DFT results

| Compound | Symmetry | Theory | Remark | Energy of mixing ΔE$_{mix}$ (reference states: CdAs$_2$ and MgAs$_2$, both in space group I4122) [meV per atom] |
|---|---|---|---|---|
| MgCdAs$_4$ | F222, no. 22 | DFT-LDA | - | 0.017 |
| MgCd3As8 | C222 | B1WC | doubtful: it includes the strain energy of another functional's geometry | -1.208 |